Computed values

r2SCAN gives GdSeF [P4/nmm, no. 129] (on the lattice of GdSF) a largest on-site spin moment of 6.958 μB.
r2SCAN predicts that K2PdS2 [Immm] has a calculated smallest direct gap of 1.835 eV.
PET-OMat-S (machine-learned potential) gives Rh3Cu2In [P4/mmm, no. 123] a lowest zone-center optical phonon frequency (negative if imaginary) of 98.81 cm^-1.
r2SCAN predicts that GeC [R-3m] (-0.5% biaxial strain in the (0001) plane) has a lattice parameter a of 3.212 angstrom, a c-axis lattice parameter of 16.41 angstrom, a crystal density of 5.751 g/cc, a nearest-neighbor distance averaged over all atoms of 1.782 angstrom, a shortest bond length from Ge to its first coordination sphere of 1.990 angstrom and a longest Ge bond length in the first coordination shell of 1.990 angstrom.
Stillinger-Weber (force field) predicts that Cd4SSeTe2 [I-42m, no. 121] has an elastic constant C44 of 30.55 GPa, a Poisson's ratio (Voigt–Reuss–Hill average) of 0.276, a longitudinal acoustic velocity (polycrystalline average) of 3.812 km s⁻¹, a vt (polycrystal) of 2.121 km s⁻¹ and a Debye temperature from elastic constants of 226.5 K.
PBEsol gives Fe3GeAl2 [P4/mmm, no. 123] a formation energy of -0.31 eV per atom.
HSE06 gives A15 V3Ga [Pm-3n] (remark: without LO-TO splitting) a highest optical phonon frequency at Γ of 267 cm^-1.
r2SCAN predicts that HfZn2Ge [P4/mmm, no. 123] has a lattice parameter a of 3.934 angstrom, a c-axis lattice parameter of 4.153 angstrom, a crystal density of 9.865 g/cc and a nearest-neighbor distance averaged over all atoms of 2.782 angstrom.
HSE06 gives Sr2PbO4 [P21/m] (remark: doubtful) a directional harmonic mean hole mass ⟨1/mh*⟩⁻¹ of 3.207 m0.
r2SCAN predicts that rhombohedral cadmium metastannate (+2.4% biaxial strain in the (10-10) plane, other dimensions held) has a nearest-neighbor distance averaged over all atoms of 2.112 angstrom, a shortest bond length from Cd to its first coordination sphere of 2.258 angstrom and a longest Cd bond length in the first coordination shell of 2.548 angstrom.
LDA gives CoNiZnGe [I-4m2] a density of states N(E) averaged over approximately EF ± 0.2 eV of 0.598 states/eV per atom and a ⟨vF⟩ of 4.070 10⁵ m/s.
PBEsol predicts that CsNa2RhCl6 [R-3, no. 148] (at 4 GPa) has an ε(0) of 4.9.
PBEsol predicts that La2Mn2O3Te2 [I4/mmm] (on the lattice of La2Mn2O3Se2) has a net magnetization of 0.00 μB/atom.
r2SCAN gives TiMo2Nb3C3 [R3, no. 146] a basal-plane resistivity due to electron-phonon scattering at 300 K of 36.04 μΩ-cm, an e-ph resistivity at 300 K (I ∥ c) of 32.66 μΩ-cm, a λ of 0.374 and an electronic mean free path at T = 300 K of 5.548 nm.
HSE06 gives Ir6SiGe [I-42m, no. 121] an atomic volume of 13.8 A^3/atom.
HSE06 gives AgBSe2 [Cc, no. 9] (at 8 GPa) (remark: doubtful) a lowest zone-center optical phonon frequency (negative if imaginary) of 46.20 cm^-1.